Computed values

Formula; System; Theory; Remark; Result
a shorted capacitor of polar (Pca21) Hf0.5Zr0.5O2 (001) between Ti-ended TiN(111) electrodes; 8 cation planes thick, ordered alloy, rock-salt TiN strained to fit the film, abrupt single-domain model, polarization counted from cubic fluorite, with 1/2 N added for each outermost cation at its top interface, polarized away from the top interface, planes counted from the interface that the polarization points away from; r2SCAN+rVV10; "not checked against measurements; the film became distorted at an interface"; "DOS(EF) of cation plane 1 0.062 per eV per cation; DOS(EF) of cation plane 2 0.0044 per eV per cation; DOS(EF) of cation plane 3 0.00039 per eV per cation; DOS(EF) of cation plane 4 0.00013 per eV per cation; DOS(EF) of cation plane 5 0.00090 per eV per cation; DOS(EF) of cation plane 6 0.012 per eV per cation"
metal-ferroelectric-metal stack of (001)-oriented P4mm KNbO₃ and Ir(001) electrodes at zero bias; 17 cation planes thick, ending in NbO2, fcc Ir strained to fit the film, abrupt single-domain model, planes counted from the interface that the polarization points away from; r2SCAN+rVV10; not checked against measurements; "DOS(EF) of cation plane 1 0.22 per eV per cation; DOS(EF) of cation plane 2 0.0047 per eV per cation; DOS(EF) of cation plane 3 0.0056 per eV per cation; DOS(EF) of cation plane 4 9.3e-05 per eV per cation; DOS(EF) of cation plane 5 0.0017 per eV per cation; DOS(EF) of cation plane 6 4.8e-05 per eV per cation"
capacitor at V = 0 (film: wurtzite Al₀.₇₅Sc₀.₂₅N (0001), both electrodes: TaN (111) with Ta termination); single-domain ordered alloy film of 8 cation planes, less abundant cation in zigzag chains, atomically sharp contacts to rock-salt TaN strained to the film, first plane at the interface P points away from; r2SCAN+rVV10; "not checked against measurements; an electrode reconstructed"; "DOS(EF) of cation plane 1 0.020 per eV per cation; DOS(EF) of cation plane 2 0.0014 per eV per cation; DOS(EF) of cation plane 3 0.00020 per eV per cation; DOS(EF) of cation plane 4 2.3e-05 per eV per cation; DOS(EF) of cation plane 5 3.2e-05 per eV per cation; DOS(EF) of cation plane 6 0.00027 per eV per cation"
short-circuited Mo(110)/ZrO₂(001)/Mo(110) capacitor with a polar Pca2_1 film; 8 cation planes thick, bcc Mo strained to fit the film, abrupt single-domain model, polarization counted from cubic fluorite, planes counted from the interface that the polarization points away from; r2SCAN+rVV10; not checked against measurements; "DOS(EF) of cation plane 1 0.090 per eV per cation; DOS(EF) of cation plane 2 0.0054 per eV per cation; DOS(EF) of cation plane 3 0.00029 per eV per cation; DOS(EF) of cation plane 4 2.8e-05 per eV per cation; DOS(EF) of cation plane 5 4.5e-05 per eV per cation; DOS(EF) of cation plane 6 0.00063 per eV per cation"
polar Pca2_1 Hf₀.₅Zr₀.₅O₂(001) slab between the Ta faces of two TaN(111) electrodes shorted together; 8 cation planes thick, ordered alloy, rock-salt TaN strained to fit the film, abrupt single-domain model, polarization counted from cubic fluorite, polarized from bottom to top, with one O vacancy in the outermost layer at the bottom interface, one per 79 Å², neutral cell, planes counted from the interface that the polarization points away from; r2SCAN+rVV10; "not checked against measurements; an electrode reconstructed"; "DOS(EF) of cation plane 1 0.18 per eV per cation; DOS(EF) of cation plane 2 0.0063 per eV per cation; DOS(EF) of cation plane 3 0.00073 per eV per cation; DOS(EF) of cation plane 4 8.1e-05 per eV per cation; DOS(EF) of cation plane 5 6.2e-05 per eV per cation; DOS(EF) of cation plane 6 0.00078 per eV per cation"
P42/nmc-phase HfO₂(100) slab between two Si-terminated CoSi₂(001) contacts held at the same potential; 8 cation planes thick, clamped to the polar phase's lattice, pseudocubic indices, fourfold axis in the plane along the polar phase's long axis, fluorite-type CoSi2 strained to fit the film, abrupt single-domain model, planes counted from an interface, mean of both sides; r2SCAN+rVV10; "not checked against measurements; the electrode is strained by up to 5.6%; the film's middle turned polar"; "DOS(EF) of cation plane 1 0.11 per eV per cation; DOS(EF) of cation plane 2 0.0086 per eV per cation; DOS(EF) of cation plane 3 0.00024 per eV per cation; DOS(EF) of cation plane 4 2.8e-05 per eV per cation"
short-circuited Al(111)/wurtzite Zn₀.₆₇Mg₀.₃₃O(0001)/Al(111) capacitor; 8 cation planes thick, ordered alloy with zigzag chains of the rarer cation, fcc Al strained to fit the film, single domain, planes counted from the interface that the polarization points away from; r2SCAN+rVV10; "not checked against measurements; an electrode reconstructed; an interface reacted"; "DOS(EF) of cation plane 1 0.17 per eV per cation; DOS(EF) of cation plane 2 0.0085 per eV per cation; DOS(EF) of cation plane 3 0.0016 per eV per cation; DOS(EF) of cation plane 4 0.00096 per eV per cation; DOS(EF) of cation plane 5 0.0012 per eV per cation; DOS(EF) of cation plane 6 0.0044 per eV per cation"
polar Pca2_1 Hf₀.₅Zr₀.₅O₂(001) slab between the Hf faces of two HfN(111) electrodes shorted together; 8 cation planes thick, ordered alloy, rock-salt HfN strained to fit the film, abrupt single-domain model, polarization counted from cubic fluorite, planes counted from the interface that the polarization points away from; r2SCAN+rVV10; "not checked against measurements; the electrode is strained by up to 5.3%; the film became distorted at an interface"; "DOS(EF) of cation plane 1 0.21 per eV per cation; DOS(EF) of cation plane 2 0.019 per eV per cation; DOS(EF) of cation plane 3 0.0015 per eV per cation; DOS(EF) of cation plane 4 0.00033 per eV per cation; DOS(EF) of cation plane 5 0.00093 per eV per cation; DOS(EF) of cation plane 6 0.013 per eV per cation"
capacitor at V = 0 (film: wurtzite AlN (0001), both electrodes: TiN (111) with Ti termination); d = 10 cation planes, B1-phase TiN strained to be commensurate with the film, one domain, abrupt junctions, P pointing toward higher plane numbers; r2SCAN+rVV10; not checked against measurements; "DOS(EF) of cation plane 1 0.026 per eV per cation; DOS(EF) of cation plane 2 0.0015 per eV per cation; DOS(EF) of cation plane 3 0.00022 per eV per cation; DOS(EF) of cation plane 4 2e-05 per eV per cation; DOS(EF) of cation plane 5 2e-06 per eV per cation; DOS(EF) of cation plane 6 3.5e-06 per eV per cation"
FE PbTiO₃ (tetragonal, P4mm, (001) orientation) contacted on both sides by TiN(001) electrodes shorted together; 17 cation planes thick, ending in TiO2, rock-salt TiN strained to fit the film, abrupt single-domain model, planes counted from the interface that the polarization points away from; r2SCAN+rVV10; "not checked against measurements; the electrode is strained by up to 8.1%"; "DOS(EF) of cation plane 1 0.095 per eV per cation; DOS(EF) of cation plane 2 0.0024 per eV per cation; DOS(EF) of cation plane 3 0.16 per eV per cation; DOS(EF) of cation plane 4 0.0020 per eV per cation; DOS(EF) of cation plane 5 0.19 per eV per cation; DOS(EF) of cation plane 6 0.0025 per eV per cation"
metal-ferroelectric-metal stack of (001)-oriented P4mm BaTiO₃ and Pt(001) electrodes at zero bias; 21 cation planes thick, ending in BaO, fcc Pt strained to fit the film, abrupt single-domain model, planes counted from the interface that the polarization points away from; r2SCAN+rVV10; not checked against measurements; "DOS(EF) of cation plane 1 0.013 per eV per cation; DOS(EF) of cation plane 2 0.024 per eV per cation; DOS(EF) of cation plane 3 0.00031 per eV per cation; DOS(EF) of cation plane 4 0.0017 per eV per cation; DOS(EF) of cation plane 5 1.2e-05 per eV per cation; DOS(EF) of cation plane 6 0.00012 per eV per cation"
a shorted capacitor of polar (Pca21) Hf0.5Zr0.5O2 (001) between B-ended TiB2(0001) electrodes; 8 cation planes thick, ordered alloy, AlB2-type TiB2 strained to fit the film, abrupt single-domain model, polarization counted from cubic fluorite, planes counted from the interface that the polarization points away from; r2SCAN+rVV10; not checked against measurements; "DOS(EF) of cation plane 1 0.045 per eV per cation; DOS(EF) of cation plane 2 0.0018 per eV per cation; DOS(EF) of cation plane 3 0.00012 per eV per cation; DOS(EF) of cation plane 4 9.3e-06 per eV per cation; DOS(EF) of cation plane 5 2e-05 per eV per cation; DOS(EF) of cation plane 6 0.00023 per eV per cation"